Within r²SCAN, Ca2Pd2Si (space group Fdd2) is found to have a net magnetization of 0.00 μB per atom.

CsPd5BiS2 (space group P4/mmm) was studied in r²SCAN, where its net magnetization equals 0.00 μB per atom.

Cd2PdNa (space group No. 63) was studied in r²SCAN, where its net magnetization equals 0.00 μB per atom.

Within r²SCAN, MgCu2-type Pt2Ba is found to have a net magnetization of 0.00 μB per atom.

VTaH3 (space group No. 67) was studied in r²SCAN, where its net magnetization equals 0.00 μB per atom.

Within r2SCAN+rVV10, LaLuBiO2 (space group C2/m) is found to have a net magnetization of 0.00 μB per atom.

Within PBEsol, Ir3Mg2Si (space group No. 194) is found to have a net magnetization of 0.00 μB per atom.

TiThGe3 (space group No. 194) was studied in r²SCAN, where its net magnetization equals 0.00 μB per atom.

BaTc4P2 (space group Cmmm) was studied in r²SCAN, where its net magnetization equals 0.00 μB per atom.

Within r²SCAN, Ni2KSe3 (space group No. 166) is found to have a net magnetization of 0.00 μB per atom.

Cu2CaSi2 (space group No. 139) was studied in r²SCAN, where its net magnetization equals 0.00 μB per atom.

BaAg2Tl (space group P63/mmc) was studied in r²SCAN, where its net magnetization equals 0.00 μB per atom.

ScCuTe2 (space group No. 160) was studied in HSE06, where its net magnetization equals 0.00 μB per atom.

Within r2SCAN+rVV10, rock-salt zinc(II) selenide is found to have a net magnetization of 0.00 μB per atom.

Within r²SCAN, CuTi4N3 (space group P63/mmc) is found to have a net magnetization of 0.00 μB per atom.

Within r2SCAN+rVV10, K2Ga2As2O7 (space group P-31c) is found to have a net magnetization of 0.00 μB per atom.

Within HSE06, Sr3GeO (space group Pnma) is found to have a net magnetization of 0.00 μB per atom.

CuMnLiGe2 (space group No. 129) was studied in r²SCAN, where its net magnetization equals 0.00 μB per atom.

ZnPd5Se (space group No. 123) was studied in r2SCAN+rVV10, where its net magnetization equals 0.00 μB per atom.

NeHg2SbF6 (space group P-1) was studied in r2SCAN+rVV10, where its net magnetization equals 0.00 μB per atom.

Within r2SCAN+D4, demicheleite-(Cl) (bismuth sulfide chloride) is found to have a net magnetization of 0.00 μB per atom.

HgLi3N (space group No. 221) was studied in r2SCAN+rVV10, where its net magnetization equals 0.00 μB per atom.

calcium perrhenate (CaRe2O8) (space group No. 164) was studied in HSE06, where its net magnetization equals 0.00 μB per atom.

Within r2SCAN+rVV10, Na2CsPS4 (space group No. 31) is found to have a net magnetization of 0.00 μB per atom.